DFT results

| compound | space group | method | result |
|---|---|---|---|
| C8H16Au2N8Pt | P-1 | r²SCAN+rVV10 shifted to the HSE06 gap | refractive index at 589 nm at 23° to the c axis 1.79; real part of the refractive index at 589 nm with the electric field 23° off the b axis 1.88; refractive index at 589 nm for light polarized at 7° to a 2.35 |
| CsRh5Se8 | C2/m | r²SCAN shifted to the HSE06 gap | refractive index at 589 nm at 13° to the c axis 3.80; real part of the refractive index for E ∥ b at 589 nm 4.22; refractive index at 589 nm for light polarized at 28° to a 5.07 |
| AcFO4S | C2/m | r²SCAN shifted to the HSE06 gap | real part of the refractive index for E ∥ b at 589 nm 1.57; refractive index at 589 nm for light polarized at 42° to a 1.59; refractive index at 589 nm at 28° to the c axis 1.60 |
| BiIn2NiS6 | P21/m | r²SCAN+rVV10 shifted to the HSE06 gap | principal refractive index at 589 nm approximately along b* 2.89; refractive index at 589 nm for light polarized at 21° to a 3.02; refractive index at 589 nm at 46° to the c axis 3.49 |
| C18H30N8NiO10 | P-1 | r²SCAN+rVV10 shifted to the HSE06 gap | refractive index at 589 nm at 14° to the c axis 1.53; real part of the refractive index at 589 nm with the electric field 16° off the b axis 1.77; refractive index at 589 nm for light polarized at 29° to a 2.10 |
| C32H36N8O2Tl2 | P-1 | r²SCAN+rVV10 shifted to the HSE06 gap | refractive index at 589 nm for light polarized at 21° to a 1.73; real part of the refractive index at 589 nm with the electric field 30° off the b axis 1.79; refractive index at 589 nm at 42° to the c axis 1.94 |
| Eu2GeS4 | P21 | r²SCAN shifted to the HSE06 gap | real part of the refractive index for E ∥ b at 589 nm 2.68; refractive index at 589 nm nearly parallel to a* 2.72; refractive index at 589 nm at 9° to the c axis 3.03 |
| C10H6Cl4GaNSe2 | P-1 | r²SCAN+rVV10 shifted to the HSE06 gap | refractive index at 589 nm for light polarized at 32° to a 1.75; refractive index at 589 nm at 25° to the c axis 2.34; real part of the refractive index at 589 nm with the electric field 31° off the b axis 3.18 |